Computed values

We ran r2SCAN meta-GGA on ZrCo₂SiC (space group Cmcm, No. 63) and found that its N_4d(EF) of Zr in states/(eV·Zr atom) is 0.55, its N_3d(EF) of Co in states/(eV·Co atom) is 0.34, its N_3p(EF) of Si in states/(eV·Si atom) is 0.075 and its N_2p(EF) of C in states/(eV·C atom) is 0.063.

We ran r2SCAN meta-GGA on CaNi4Au8 (space group I4/mmm) and found that its N_3d(EF) of Ca in states/(eV·Ca atom) is 0.13, its N_3d(EF) of Ni in states/(eV·Ni atom) is 1.19 and its N_5d(EF) of Au in states/(eV·Au atom) is 0.12.

We ran r2SCAN meta-GGA on Ti₂Co₃Si₂ (space group R3m, No. 160) and found that its N_3d(EF) of Ti in states/(eV·Ti atom) is 0.47, its N_3d(EF) of Co in states/(eV·Co atom) is 0.61 and its N_3p(EF) of Si in states/(eV·Si atom) is 0.26.

We ran r2SCAN meta-GGA on MoAlB MAB phase and found that its N_4d(EF) of Mo in states/(eV·Mo atom) is 0.52, its N_3p(EF) of Al in states/(eV·Al atom) is 0.065 and its N_2p(EF) of B in states/(eV·B atom) is 0.041.

When Ni₂CuAl₂ (space group C2/c, No. 15) is calculated with r2SCAN meta-GGA, the N_3d(EF) of Ni in states/(eV·Ni atom) is 0.44, the N_3d(EF) of Cu in states/(eV·Cu atom) is 0.096 and the N_3p(EF) of Al in states/(eV·Al atom) is 0.26.

We ran r2SCAN meta-GGA on Fe₃Pt₄Zn (space group Pmmm, No. 47) and found that its N_3d(EF) of Fe in states/(eV·Fe atom) is 0.69, its N_5d(EF) of Pt in states/(eV·Pt atom) is 0.25 and its N_3d(EF) of Zn in states/(eV·Zn atom) is 0.011.

We ran r2SCAN meta-GGA on NaZn₁₃ (space group Fm3̄c, No. 226) and found that its N_3d(EF) of Zn in states/(eV·Zn atom) is 0.002.

When Zr₄NbNi₄P₄ (space group I4/m, No. 87) is calculated with r2SCAN meta-GGA, the N_4d(EF) of Zr in states/(eV·Zr atom) is 0.81, the N_4d(EF) of Nb in states/(eV·Nb atom) is 0.62, the N_3d(EF) of Ni in states/(eV·Ni atom) is 0.83 and the N_3p(EF) of P in states/(eV·P atom) is 0.20.

We ran r2SCAN meta-GGA on V₄CrNi (space group P4/mmm, No. 123) and found that its N_3d(EF) of V in states/(eV·V atom) is 0.78, its N_3d(EF) of Cr in states/(eV·Cr atom) is 0.67 and its N_3d(EF) of Ni in states/(eV·Ni atom) is 0.84.

When BaCu₅AgP₂ (space group P4/mmm, No. 123) is calculated with r2SCAN meta-GGA, the N_5d(EF) of Ba in states/(eV·Ba atom) is 0.19, the N_3d(EF) of Cu in states/(eV·Cu atom) is 0.076, the N_4d(EF) of Ag in states/(eV·Ag atom) is 0.020 and the N_3p(EF) of P in states/(eV·P atom) is 0.25.

When ZrTaP (space group Pnma, No. 62) is calculated with r2SCAN meta-GGA, the N_4d(EF) of Zr in states/(eV·Zr atom) is 0.62, the N_5d(EF) of Ta in states/(eV·Ta atom) is 0.52 and the N_3p(EF) of P in states/(eV·P atom) is 0.087.

When NiVTe₄ (space group C2/m, No. 12) is calculated with r2SCAN+rVV10, the N_3d(EF) of Ni in states/(eV·Ni atom) is 0.22, the N_3d(EF) of V in states/(eV·V atom) is 0.60, the N_5s(EF) of Te in states/(eV·Te atom) is 0.010 and the N_5p(EF) of Te in states/(eV·Te atom) is 0.36.

When Y₃Pd₃Ga₂ (space group Cmcm, No. 63) is calculated with r2SCAN meta-GGA, the N_4d(EF) of Y in states/(eV·Y atom) is 0.95, the N_4d(EF) of Pd in states/(eV·Pd atom) is 0.20, the N_4s(EF) of Ga in states/(eV·Ga atom) is 0.041 and the N_4p(EF) of Ga in states/(eV·Ga atom) is 0.83.

We ran r2SCAN meta-GGA on AuCu3-type YbSn₃ and found that its N_5d(EF) of Yb in states/(eV·Yb atom) is 0.20, its N_4f(EF) of Yb in states/(eV·Yb atom) is 0.29, its N_5s(EF) of Sn in states/(eV·Sn atom) is 0.024 and its N_5p(EF) of Sn in states/(eV·Sn atom) is 0.19.

We ran r2SCAN meta-GGA on Y₂Au₃Al (space group Fmmm, No. 69) and found that its N_4d(EF) of Y in states/(eV·Y atom) is 0.92, its N_5d(EF) of Au in states/(eV·Au atom) is 0.081 and its N_3p(EF) of Al in states/(eV·Al atom) is 0.74.

We ran r2SCAN+rVV10 on La₅GaTe₄ (space group I4/m, No. 87) and found that its N_5d(EF) of La in states/(eV·La atom) is 0.60, its N_4f(EF) of La in states/(eV·La atom) is 0.11, its N_4s(EF) of Ga in states/(eV·Ga atom) is 0.004, its N_4p(EF) of Ga in states/(eV·Ga atom) is 0.35, its N_5s(EF) of Te in states/(eV·Te atom) is 0.003 and its N_5p(EF) of Te in states/(eV·Te atom) is 0.059.